Calculated properties

hexagonal close-packed rhenium by DFT-LDA => N(E) within ~0.2 eV of EF 0.772 states/eV per atom
rutile TiO2 (P42/mnm), +1.5% biaxial strain in the (100) plane by GGA-PBE => strain energy 4.803 meV per atom, mean biaxial stress (tension positive) 4.820 GPa
Ti3Zn (Pm-3m), on the lattice of Ti3Au by r²SCAN => polycrystalline Poisson's ratio ν (Hill average) 0.281, polycrystalline P-wave velocity 5.671 km s⁻¹, polycrystalline shear wave velocity 3.130 km s⁻¹, Debye temperature ΘD from the average sound velocity 406.6 K
CuPt-ordered InGaSb2 (R3m), +1.2% uniaxial strain along [0001] by GGA-PBE => strain energy 1.022 meV per atom, σ_uniaxial (tensile > 0) 0.867 GPa
CuAl (P3m1), on the lattice of AgAl by optB86b-vdW => N(E) within ~0.2 eV of EF 0.368 states/eV per atom
MoZrN2 (P-6m2), on the lattice of HfZrN2 by PET-OMAD-S (machine-learned potential) (remark: without LO-TO splitting) => highest Γ-point phonon frequency 547 cm-1
KNaNiF4 (Fmm2), at 5 GPa by r²SCAN => highest spin moment of any atom 1.698 μB
Mg3SSeTe (Imm2) by GGA-PBEsol => V/N 27 Å³/atom